First-principles data

zirconium vanadium oxide ZrVO4 in P2/c, monoclinic, ferromagnetic
functional: DFT (r2SCAN)
net magnetization: 0.17 μB/atom